Calculated properties

r2SCAN molecular dynamics predicts that the recoil ejection of SiBr from the surface of initially clean Si(100)-p(2×2) (asymmetric dimers) with 3.4 HBr/nm² added (whole SiBr group kicked along the outward surface normal, 3 Si–Si bonds to the surface, group's Si atom 2.07 Å below the topmost atom, 1.18 nm² cell, 0 K) (remark: not checked against measurements; it's so stretched that it may come apart) has an outward kinetic energy left to the SiBr once it has escaped (estimated after a recoil of 19.03 eV) of 7.70 eV.